Computed values

ScRh2Si [I4/mmm], (100) surface, 4.1 Å film / DFT-PBEsol / surface energy 1.6 J/m2
La<sub>4</sub>Cu<sub>6</sub>ZnCdSn<sub>8</sub> [I-42m, #121] / PET-MAD-S 1.6 (machine-learned potential) / formation energy -0.5 eV/atom
BaHfP<sub>2</sub>O<sub>8</sub> [C2/m, #12] / MACE-MPA-0 (machine-learned potential) / formation energy -3.1 eV/atom
GaAl2P3 [P31m], (10-10) surface, 11.6 Å film / HSEsol / calculated band gap 2.4 eV
Rb<sub>2</sub>SrSnTe<sub>4</sub>(001) surface [I-42m, #121], film 15.9 angstroms in thickness / DFT-r2SCAN / ionization energy 5.4 eV
Ni<sub>2</sub>SnSb, (010) slab, approximately 10 Å thick, indexed in the unit cell of the ordered structure / N12 / work function 4.1 eV
CsAsH(010) surface [C2/m, #12], film 8.5 angstroms in thickness / DFT-r2SCAN / surface energy 0.4 J/m2
titanium orthosilicate [F-43m, #216], silicon-site aluminum, 1 out of 4 / DFT-r2SCAN / net spin moment of the cell 1 μB / largest spin moment on one atom 0.098 μB
Fe<sub>4</sub>CoPt<sub>2</sub>Ni [P4mm, #99] / MACE-MPA-0 (machine-learned potential) / shear modulus (Hill average) 77.08 GPa / Young's modulus (Hill average) 204.3 GPa / elastic constant C11 317.3 GPa / elastic constant C12 88.99 GPa / elastic constant C13 175.2 GPa / elastic constant C33 239.7 GPa
Be4SeTe3 [P-4m2], S substituting for Te (site 1 of 2), 1 in 24 / DFT (LDA) / calculated widest gap near the Fermi level 1.813 eV / calculated gap between filled and empty levels 1.813 eV
SbAt<sub>3</sub> [R-3, #148] / optB88-vdW / hole mass (harmonic mean over directions) 0.812 m_e / shear modulus (Hill average) 6.36 GPa / Young's modulus (Hill average) 16.22 GPa / elastic constant C11 23.97 GPa / elastic constant C12 7.82 GPa
Cd4S3Te [Pm], neutral Cd vacancy (site 2 of 4), 32-atom cell / DFT-r2SCAN / mean outward shift of the defect site's first shell of neighbours -0.018 Å / largest shift of a host atom 0.150 Å
Zr<sub>3</sub>Mo<sub>3</sub>N<sub>4</sub> [R32, #155], neutral native nitrogen interstitial, 40-atom host supercell / DFT-r2SCAN / density of states within about 0.4 eV of the Fermi level 0.454 states/eV per atom
Ta<sub>3</sub>TiC<sub>3</sub>Si(010) surface [Cm, #8], film 7.6 angstroms in thickness / DFT-r2SCAN / surface energy 3.1 J/m2
LaRu<sub>2</sub>Ga<sub>2</sub> [I4/mmm, #139], ruthenium-site gold, 1 out of 10 / HISS / density of states within about 0.4 eV of the Fermi level 0.291 states/eV per atom
Al<sub>6</sub>P<sub>5</sub>Sb [C2, #5] / MACE-MPA-0+D3(BJ) (machine-learned potential) / bulk modulus 95 GPa
Zr<sub>6</sub>Ga<sub>2</sub>Al(10-10) surface [P-62m, #189], film 19.5 angstroms in thickness / DFT-PBEsol / density of states within about 0.2 eV of the Fermi level 1.351 states/eV per atom
HfMoAs [P31m, #157], neutral hydrogen interstitial defect, 27-atom host supercell / r²SCAN+D3(BJ) / density of states within about 0.4 eV of the Fermi level 0.315 states/eV per atom
CaHg2 [P6/mmm], (11-20) surface, 9.8 Å film / DFT-PBEsol (remark: doubtful) / density of states within about 0.2 eV of the Fermi level 0.645 states/eV per atom
GeSiO<sub>4</sub> [Cmmm, #65], oxygen-site arsenic (next to 2 Ge and 1 Si), 1 out of 32 / DFT-HSE06 / lattice constant a 6.209 Å / lattice constant b 6.248 Å / lattice constant c 2.776 Å / mean distance from the doped site to its 3 nearest neighbours 2.196 Å / change in volume per atom 5.697 %
VSnPt2Se8 [C2/m] / DFT (LDA) / density of states within about 0.4 eV of the Fermi level 0.480 states/eV per atom / largest spin moment on one atom 1.379 μB
Ga<sub>3</sub>Al<sub>2</sub>AsP<sub>3</sub>Sb [C2, #5] / GFN1-xTB (tight binding) / volume 23 Å³/atom
YRhGe(110) surface [Pnma, #62], film 3.6 angstroms in thickness / DFT-PBEsol / work function 3.2 eV
RuSn<sub>2</sub> [I4/mcm, #140], tin-site tungsten, 1 out of 16 / BEEF-vdW / density of states within about 0.4 eV of the Fermi level 0.602 states/eV per atom
W<sub>2</sub>MoGe<sub>3</sub>Si<sub>3</sub> [I4mm, #107] / HSE12s / calculated band gap 0.0 eV
LuSc3C3 [Cc] / r²SCAN+SOC / hole mass (harmonic mean over directions) 0.197 m_e
Ba<sub>2</sub>UCuO<sub>6</sub>(100) surface [I4/m, #87], film 8.5 angstroms in thickness / DFT-PBEsol (remark: doubtful: the result may have an error that comes from the set-up or the analysis) / largest spin moment on one atom 0.501 μB
tellurium [Pm-3m, #221], indium on a lattice site, 1 out of 64 / r²SCAN+rVV10 (remark: doubtful: the k-mesh, or the interpolation on it, may be too coarse) / substitution energy -0.7 eV
niobium digermanide [P3<sub>2</sub>12, #153], germanium-site zinc, 1 out of 18 / DFT-r2SCAN / substitution energy 0.2 eV
zeta-niobium pentoxide, niobium-site zirconium, 1 out of 8 / DFT-r2SCAN / substitution energy 0.6 eV
HfFe<sub>2</sub>Al [P4/mmm, #123], hafnium-site zirconium, doped with 12.5% zirconium / PBEsol+SOC (remark: doubtful: the result may owe much to the strain of another method's geometry) / density of states within about 0.4 eV of the Fermi level 1.060 states/eV per atom / net spin moment of the cell 5.72 μB / largest spin moment on one atom 0.586 μB / largest orbital moment on one atom, in size 0.042 μB
Ba<sub>2</sub>PtPdGa<sub>6</sub> [R-3m, #166] / HISS / density of states within about 0.4 eV of the Fermi level 0.189 states/eV per atom